Simulation summary

LiF (100) (Fm-3m) on a Cu2WS4 (001) (I-42m) substrate was studied in r2SCAN+rVV10, where its ideal work of separation equals 0.241 J/m2, its minimum atom–atom distance between film and substrate equals 2.90 Å and its interface dipole potential equals -0.0872 eV.
CdS (11-20) (P63mc) on a LiC (112) (Immm) substrate was studied in r2SCAN+rVV10, where its ideal work of separation equals 0.549 J/m2, its minimum atom–atom distance between film and substrate equals 2.28 Å and its interface dipole potential equals 1.39 eV.
hexagonal Sc5Si3C [P63/mcm] was studied in r2SCAN+rVV10, where its volume per atom equals 18 A^3/atom.
Within r2SCAN meta-GGA, orthorhombic Zr3P [Pnma] is found to have a ΔEf of -0.9 eV per atom.